Calculated properties

## Na2CoTeO6 (Cc)
r²SCAN+U shifted to the HSE06 gap results
n (λ = 589 nm, E at 4° to c): 2.00
n(589 nm) at 5° from the b axis: 2.23
principal refractive index at 589 nm (axis close to the bc-plane normal): 2.26

## Sc₃PTe (P2₁/m, #11)
r2SCAN results
ρλ figure of merit along the worst transport axis: 49.4 ×10⁻¹⁶ Ω m²

## Li₂CaNpCl₈ (lithium calcium neptunium chloride) (P1̄, #2)
r²SCAN+rVV10 results
μ_0M_s: 0.11 T

## Hf₄C₂O (C2/m, #12)
r2SCAN results
avg. Im ε_inter for λ from 800 to 2500 nm: 20

## Sc₃TiCu₂ intermetallic (P4mm, #99)
r2SCAN results
E_f: -0.09 eV per atom

## KYbMo2O8 (Pbcn)
HSE06 results
calculated direct gap E_g^dir: 4.39 eV

## La₂RhAgAu intermetallic (P2₁/m, #11)
r2SCAN results
ρλ figure of merit along the worst transport axis: 24.7 ×10⁻¹⁶ Ω m²

## BeSe (beryllium selenide) (P4/nmm, #129)
r²SCAN+rVV10 results
V_zz at the Be nucleus: 0.00 ×10²¹ V/m²
V_zz at the Se nucleus: -1.95 ×10²¹ V/m²
η of the EFG at Se: 0.00

## CrRh9Pt2 (P4/mmm)
r2SCAN results
volume: 13.9 Å3/atom

## VWCoIr intermetallic (Pmmm, #47)
r2SCAN results
V_zz at the Co nucleus: 2.49 ×10²¹ V/m²
η of the EFG at Co: 0.34
unsigned quadrupole coupling constant (QCC) of Co: 25.3 MHz
highest-frequency Co NQR line: 5.35 MHz

## Sr₇La intermetallic (Fm3̄m, #225)
r2SCAN results
calculated VBM–CBM gap: 0.00 eV

## BaLaCuTe₂S (Cmcm, #63)
HSE06 results
calculated direct gap E_g^dir: 1.85 eV
calculated electronic band gap E_g with SOC included: 1.16 eV
calculated lowest direct energy gap with spin–orbit effects: 1.72 eV